DFT results

1. CrNi5(10-10) surface (P-62m, No. 189), 11.0 Å thin film: DFT (PBEsol) WF 4.8 eV
2. CaYPd4Al2(11-20) surface (P-6m2, No. 187), 6.5 Å thin film: hybrid DFT (HSE06) WF 3.7 eV